First-principles data

Formula & Space group & Functional & Remark & Result \\
\hline
monoclinic Ag$_7$In$_3$ & C2/m & DFT-r2SCAN & - & lattice constant a 15.17 Å; lattice constant b 4.245 Å; lattice constant c 5.935 Å; density 9.784 g/cm³; mean distance to the nearest neighbour 2.917 Å; β of the conventional cell 102.4 ° \\
InCo4NiSe8 & F-43m & optB88-vdW & - & density of states within about 0.4 eV of the Fermi level 0.525 states/eV per atom \\
tetragonal W$_3$Ru$_4$Ti & I4/mmm & DFT-HSE06 & without LO-TO splitting & highest zone-center phonon frequency 327 cm-1 \\
Pb2Sn4CdHgTe8 & Fmmm & DFT-r2SCAN & - & formation energy -0.31 eV/atom \\